| Formula | Space group | Method | Result |
|---|---|---|---|
| Ti3Pd4Sn | #51 | r²SCAN | magnetization M 0.00 μ_B/atom |
| Ta4AlP | #124 | r²SCAN | optical reflectivity R at 450 nm 53 %; optical reflectivity R at 550 nm 55 %; optical reflectivity R at 633 nm 55 %; optical reflectivity R at 650 nm 54 % |